DFT results

Task: estimate the DFT (r2SCAN) result for InLiF4 (Pbcn, orthorhombic).
Answer: highest polar longitudinal frequency 593 cm-1

Q: What does DFT (r2SCAN) give for orthorhombic CdKF3 (Pnma, orthorhombic)?
A: The highest polar longitudinal frequency is 461 cm-1.

Q: What does r2SCAN and r2SCAN+rVV10 give for In2TeSe4 (I4/m)?
A: The highest polar longitudinal frequency is 224 cm-1.

Q: What does r2SCAN+U+rVV10 and HSE06 give for MnCsCl3 (R-3m, rhombohedral)?
A: The highest polar longitudinal frequency is 300 cm-1.

Task: estimate the DFT (r2SCAN) result for MgSnF4 (P-1).
Answer: highest polar longitudinal frequency 560 cm-1

Task: estimate the r2SCAN+U and HSE06 result for MnNa2P5O15 (P2_1/m, monoclinic).
Answer: highest polar longitudinal frequency 1342 cm-1

Q: What does r2SCAN+U and HSE06 give for WTiCrO6 (P4_2nm, tetragonal)?
A: The highest polar longitudinal frequency is 801 cm-1.

Task: estimate the DFT (r2SCAN) result for kesterite ZnAg2GeSe4.
Answer: highest polar longitudinal frequency 273 cm-1

Task: estimate the r2SCAN+U and HSE06 result for beta-NaVO5P.
Answer: highest polar longitudinal frequency 1179 cm-1

Q: What does r2SCAN+U and HSE06 give for Sc2MnTeO8 (Cmmm, orthorhombic)?
A: The highest polar longitudinal frequency is 871 cm-1.

Task: estimate the DFT (r2SCAN) result for CaLa2B10O19 (C2).
Answer: highest polar longitudinal frequency 1520 cm-1

Task: estimate the r2SCAN and r2SCAN+rVV10 result for Sr5BaS6 (C2/m, monoclinic).
Answer: highest polar longitudinal frequency 289 cm-1

Q: What does r2SCAN and HSE06 give for BaNpP2O8 (C2/c, monoclinic)?
A: The highest polar longitudinal frequency is 1147 cm-1.

Task: estimate the DFT (r2SCAN) result for Ca3IrC3N3 (P6_3/m, hexagonal).
Answer: highest polar longitudinal frequency 1808 cm-1

Q: What does r2SCAN and HSE06 give for NbBa2F8 (Cm, monoclinic)?
A: The highest polar longitudinal frequency is 609 cm-1.

Q: What does DFT (r2SCAN) give for Bi4V2O11 (P-1)?
A: The highest polar longitudinal frequency is 955 cm-1.

Q: What does DFT (r2SCAN) give for LaYO4 (Cm, monoclinic)?
A: The highest polar longitudinal frequency is 856 cm-1.

Task: estimate the r2SCAN+rVV10 and HSE06 result for CoK2Se2 (Ibam, orthorhombic).
Answer: highest polar longitudinal frequency 252 cm-1

Task: estimate the DFT (r2SCAN) result for NbBiO4 (C2/c, monoclinic).
Answer: highest polar longitudinal frequency 790 cm-1

Q: What does DFT (r2SCAN) give for ZnMg2O3 (Cc, monoclinic)?
A: The highest polar longitudinal frequency is 680 cm-1.

Task: estimate the r2SCAN+U and HSE06 result for Ti4FeMgO10 (Amm2, orthorhombic).
Answer: highest polar longitudinal frequency 885 cm-1

Task: estimate the r2SCAN and HSE06 result for antipovite (Cu5O10P2).
Answer: highest polar longitudinal frequency 1197 cm-1

Task: estimate the r2SCAN and r2SCAN+rVV10 result for ordered SrSe0.75S0.25 (P4/mmm, tetragonal).
Answer: highest polar longitudinal frequency 259 cm-1

Q: What does DFT (r2SCAN) give for Zn6Ba3Si4TeO20 (C2/m, monoclinic)?
A: The highest polar longitudinal frequency is 1060 cm-1.

Q: What does DFT (r2SCAN) give for InNa5S4 (P2_1/m, monoclinic)?
A: The highest polar longitudinal frequency is 342 cm-1.

Q: What does r2SCAN and HSE06 give for Cu2TiF8 (C2/m)?
A: The highest polar longitudinal frequency is 722 cm-1.

Task: estimate the DFT (r2SCAN) result for BaBr2·2H2O (C2/c, monoclinic).
Answer: highest polar longitudinal frequency 3591 cm-1

Task: estimate the DFT (r2SCAN) result for Sn3W(PO4)6 (R3).
Answer: highest polar longitudinal frequency 1289 cm-1

Task: estimate the r2SCAN and HSE06 result for MnLiAs (P4/nmm, tetragonal).
Answer: highest polar longitudinal frequency 409 cm-1

Q: What does DFT (r2SCAN) give for clinopyroxene ZnCaGe2O6 (C2/c, monoclinic)?
A: The highest polar longitudinal frequency is 872 cm-1.

Q: What does r2SCAN and r2SCAN+rVV10 give for AuYTe2 (Ima2, orthorhombic)?
A: The highest polar longitudinal frequency is 185 cm-1.

Q: What does DFT (r2SCAN) give for Mg2Ag3SbO6 (P3_112, trigonal)?
A: The highest polar longitudinal frequency is 727 cm-1.